Computed values

Calculations on ThBi4Te (P4/nmm) with r2SCAN, from the optical spectrum yield a plasma frequency ω_p of the free electrons of 6.40 eV. With HSE06, we obtain for the cesium thallium hydride CsTlH (R-3m) a net magnetization of 0.0 μ_B/atom. Calculations on TbOCl (R-3m) with r2SCAN+rVV10 (remark: 4f levels left out) yield a calculated difference between the minimum direct gap and the fundamental band gap of the freestanding monolayer of 0.29 eV, a depth of the highest occupied state below the vacuum level in an isolated layer of 8.35 eV, a vacuum level difference across the freestanding monolayer of 0.00 eV, a calculated ΔE_g (free-standing 1L − bulk) of 0.10 eV and an area-normalized exfoliation energy of 13.2 meV/Å². With r2SCAN, we obtain for BaPbBiTaO6 (R3) a calculated E_gap of 2.7 eV. With r2SCAN, we obtain for RbTaF6 (R-3) a V/N of 16 Å3/atom. Calculations on the sodium platinum phosphide Na2PtP (Cmcm) with r2SCAN+rVV10, for the best-conducting or the mean polarisation yield an E_pl of the lowest plasmon mode (best-conducting or average polarization) of 11.60 eV. With r2SCAN, we obtain for the nickel antimonide Ni3Sb (I4/mmm) a maximum magnetic moment on an individual atom of 0.18 μ_B, a spontaneous magnetization of 0.00 T and a magnitude of the spin polarisation of the Fermi-level density of states of 5 %. Calculations on the hafnium telluride Hf5Te4 (I4/m) with r2SCAN+rVV10 yield a width of the photon-energy interval showing hyperbolic behaviour of 0.00 eV, a chroma C* of 7, a lightness index L* of 72, an a* (redness/greenness) of 2, a color coordinate b* of 7 and a minimum plasma frequency over polarization directions of 2.72 eV. With r2SCAN, we obtain for Cs3H(SH)2 (C2/m) a calculated lowest direct bandgap of 3.53 eV. Calculations on the barium mercury sulfide BaHgS2 (R-3m) with r2SCAN+rVV10 yield a net magnetization of 0.0 μ_B/atom. Calculations on the Li-Sr-In compound LiSrIn2 (P4/mmm) with r2SCAN+rVV10 yield a crystallographic density D_x of 4.93 g/cm^3, a cohesive energy of the solid of 2.52 eV per atom and a N(E_F) of 0.658 per eV per atom. Calculations on the Zr-Tc-Ag compound Zr2TcAg (P4/mmm) with isotropic Eliashberg theory in PBEsol yield an isotropic Eliashberg T_c of 2.7 K.